DFT results

Q: What does ωB97M-V without VV10//ωB97X-D3(BJ) give for gaseous SiF2(NHtBu) (name: (tert-butylamido)difluorosilicon) (remark: not checked against measurements)?
A: The mean static electronic polarizability is 12.9 Å³.